Task: estimate the r2SCAN result for P_Te in Sc6RuTe2 (P31m, #157) (on 1 of 6 sublattice sites).
Answer: lattice constant a 7.632 Å, lattice constant c 3.873 Å, mean distance from the doped site to its 9 nearest neighbours 2.867 Å and change in volume per atom -1.749 %

Task: estimate the HSE06 result for a (100) film of V3Mo (t_film ≈ 9 Å, surface ∥ parent {100}_cubic, outermost V → Ta).
Answer: computed band gap 0.00 eV

Q: What does LDA give for the (11-20) surface of HgBiAs (P3m1) (4.1 Å film)?
A: The ionization potential is 4.65 eV.

Q: What does PBEsol give for a neutral Pd vacancy in SrPdTe (P63/mmc) (24-atom cell, from the pure elements)?
A: The defect formation energy is 0.15 eV.

Q: What does PBEsol give for CsTlTe (P3m1, #156) (remark: without LO-TO splitting)?
A: The top optical phonon is 93 cm⁻¹.

Task: estimate the OFR2 result for neutral V_Te (site 1 of 4) in Pb4SnSeTe4 (I4mm, #107) (30 atoms per supercell, pure elements as reference) (remark: doubtful: it includes the strain energy of another functional's geometry).
Answer: defect formation energy 2.39 eV

Q: What does LDA give for neutral Zn_i in Y3Zn (P4/mmm, #123) (32 atoms per supercell)?
A: The density of states within about 0.4 eV of the Fermi level is 1.275 states/eV per atom.

Task: estimate the LDA result for a sheet of Sr2SeBr2.
Answer: electron affinity 3.49 eV

Q: What does r2SCAN give for the Mn2Fe2Co (10-11) surface (R-3m, #166) (t_film = 6.3 Å)?
A: The density of states within about 0.2 eV of the Fermi level is 0.779 states/eV per atom, the spin polarisation near the Fermi level is -56.87 % and the largest spin moment on one atom is 3.930 μB.

Task: estimate the PBEsol result for neutral V_Br in TlGeSbBr6 (P312, #149) (27 atoms per supercell, pure elements as reference).
Answer: defect formation energy 2.21 eV

Task: estimate the PBEsol result for the (100) surface of BaRh2Zn2 (I4/mmm) (4.5 Å film).
Answer: surface energy 1.01 J/m²

Task: estimate the r2SCAN result for a (110) film of PtAg (t_film ≈ 8 Å, surface ∥ parent {100}_cubic, outermost Ag → Cu).
Answer: density of states within about 0.2 eV of the Fermi level 0.662 states/eV per atom

Task: estimate the DD-r2SCANH result for Ag_Cu in Cu2InAlTe4 (I-42m, #121) (Ag doping level: 10%) (remark: doubtful: differences from other cells or methods may come from unequal k-meshes, smearings or other settings).
Answer: computed widest gap near the Fermi level 1.147 eV and computed gap between filled and empty levels 1.147 eV

Q: What does PET-MAD-S 1.6 (machine-learned potential) give for BaAuAl2Ge (I4mm, #107)?
A: The elastic constant C44 is 57.10 GPa, the Poisson's ratio (Hill average) is 0.229, the longitudinal speed of sound in a polycrystal is 4.241 km/s, the transverse speed of sound in a polycrystal is 2.514 km/s and the elastic Debye temperature is 294.1 K.

Q: What does EAM (force field) give for PtCu2Al (F-43m, #216)?
A: The lowest optical phonon at the zone centre (negative if imaginary) is 140.4 cm⁻¹.

Task: estimate the PET-OMat-S (machine-learned potential) result for ZrTi3Ni8 (Immm, #71).
Answer: shear modulus (Hill average) 42.27 GPa, Young's modulus (Hill average) 116.7 GPa, highest zone-centre vibration of the computed cell 272.1 cm⁻¹, Poisson's ratio (Hill average) 0.380, longitudinal speed of sound in a polycrystal 5.390 km/s and transverse speed of sound in a polycrystal 2.370 km/s